harmonic transition-state theory on optB88-vdW//rev-vdW-DF2 predicts that the reaction Rh(CH2CHCH2)(CO)2* + O* → Rh(CO)2* + CH2CHCH2O* on Rh(111) (remark: the same calculation in rev-vdW-DF2 missed its lab check on barriers; the saddle is only one stage's, and another may be higher; DFT didn't follow the whole path) has a log10 of the forward rate constant in s⁻¹ (200 °C, per site at unit coverages) of -3.5, a log10 of the forward rate constant in s⁻¹ (300 °C, per site at unit coverages) of -0.6, a log10 of the forward rate constant in s⁻¹ (400 °C, per site at unit coverages) of 1.5 and a log10 of the backward rate constant in s⁻¹ (300 °C, per site at unit coverages) of 5.9.

PBEsol on HSE06 geometries gives B on C's site next to a vacancy of C in C in Fd-3m (charge 0, spin 1/2, about Cs symmetry, nucleus: C with 4 C at 1.50 to 1.56 Å, 1.5 Å from the atom with the most spin, mean of 2 alike) (remark: may be spin-contaminated) an isotropic ¹³C hyperfine coupling a of -10.5 MHz, an axial ¹³C hyperfine coupling b (A∥ = a + 2b) of 1.01 MHz and a net spin on the atom (in its Voronoi cell) of 0.001 electrons.

r2SCAN+rVV10 gives the reaction AsH2C(CH3)3(g) → AsHC(CH3)3* + H* (dissociative adsorption) at the two atoms of one dimer (bare Ge and bare Ge) on otherwise H-covered Si(001)-2×1 (2.36 nm² cell) (remark: this method missed its lab check on barriers) an activation barrier (from the adsorbed state) of 0.61 eV, a transition-state energy (relative to the separated reactants) of -0.63 eV and a reverse barrier of 1.52 eV.

RPBE//rev-vdW-DF2 gives the MoSi₂(110) surface step SiHI(a) → SiH(a) + I(a) (tetragonal phase, Mo/Si-terminated) (remark: the saddle is mainly another motion than the bond's breaking) an activation barrier from the adsorbed reactant of 0.12 eV.